First-principles data

Within DFT-PBEsol, ordered Sn0.5Ge0.5O2 in Cmmm, No. 65 ((001) in-plane biaxial strain of +3%, no out-of-plane cell relaxation) is found to have an energy relative to the unstrained cell of 23.44 meV/atom and a mean in-plane stress, positive in tension of 10.91 GPa.

Fe2PtNi in Pmmm, No. 47 (biaxially strained by +1.5% in the (010) plane) was studied in EAM (force field), where its energy relative to the unstrained cell equals 0.835 meV/atom and its mean in-plane stress, positive in tension equals 0.513 GPa.

Within DFT-PBE, ordered Ga1.5Al0.5O3 in Cm, No. 8 (shear strain of +1.5% between the [100] and [010] directions) is found to have an energy relative to the unstrained cell of 0.717 meV/atom and a shear stress of 1.452 GPa.

ordered W0.5Mo0.5Se2 in P-6m2, No. 187 (biaxially strained by +1.2% in the (0001) plane) was studied in GFN1-xTB (tight binding), where its energy relative to the unstrained cell equals 3.084 meV/atom and its mean in-plane stress, positive in tension equals 2.052 GPa.

GeSi2O6 in C222 (-0.8% uniaxial strain along [100]) was studied in rigid-ion Morse (force field), where its energy relative to the unstrained cell equals 0.358 meV/atom and its uniaxial stress, positive in tension equals -0.969 GPa.

NaCrSe2 in R-3m, No. 166 (shear strain of +1.5% between the [0001] and [1-100] directions) was studied in PET-OMat-S (machine-learned potential), where its energy relative to the unstrained cell equals 0.361 meV/atom and its shear stress equals 0.365 GPa.

Within SevenNet-l3i5 (machine-learned potential), NaFe4Sb12 skutterudite (biaxially strained by +4.5% in the (001) plane) is found to have an energy relative to the unstrained cell of 38.52 meV/atom and a mean in-plane stress, positive in tension of 5.347 GPa.

Within DFT-PBEsol, SiO2 in C2 (-2% uniaxial strain along [010]) is found to have an energy relative to the unstrained cell of 1.524 meV/atom and a uniaxial stress, positive in tension of -1.330 GPa.

R8 Si in R-3 (+1% biaxial strain in the (0001) plane) was studied in SevenNet-0 (machine-learned potential), where its energy relative to the unstrained cell equals -16.28 meV/atom and its mean in-plane stress, positive in tension equals 1.881 GPa.

Within PET-OMAD-S (machine-learned potential), ordered Hf0.5Zr0.5C in R-3m, No. 166 (shear strain of +3.38% between the [1-100] and [11-20] directions) is found to have an energy relative to the unstrained cell of 6.586 meV/atom and a shear stress of 5.147 GPa.

Hg2STe in P-4m2 (+1.5% uniaxial strain along [001], other dimensions held) was studied in Stillinger-Weber (force field), where its energy relative to the unstrained cell equals 1.428 meV/atom and its uniaxial stress, positive in tension equals 1.042 GPa.

ordered Ta0.25Nb0.75P in C2, No. 5 (uniaxial strain ∥ [100]: -0.5%) was studied in DFT-PBEsol, where its energy relative to the unstrained cell equals 0.485 meV/atom and its uniaxial stress, positive in tension equals -1.886 GPa.

Within DFT-PBE, Zr2OsCu in P4/mmm, No. 123 (uniaxial strain ∥ [110]: +0.8%) is found to have an energy relative to the unstrained cell of 0.540 meV/atom and a uniaxial stress, positive in tension of 1.294 GPa.

Hf3V3Al6C10 in P-3m1 (-0.75% biaxial strain in the (0001) plane) was studied in MACE-MPA-0 (machine-learned potential), where its energy relative to the unstrained cell equals 2.153 meV/atom and its mean in-plane stress, positive in tension equals -4.180 GPa.

MnCoNi6 in C2/m, No. 12 (biaxially strained by +0.5% in the (001) plane) was studied in MACE-MPA-0 (machine-learned potential), where its energy relative to the unstrained cell equals 0.535 meV/atom and its mean in-plane stress, positive in tension equals 1.517 GPa.

Within PET-OMat-S (machine-learned potential), a nanosheet of CoNiO4 (uniaxially strained by +2% along a shortest lattice vector) is found to have an energy relative to the unstrained cell of 3.798 meV/atom and a uniaxial stress, positive in tension of 2.624 N/m.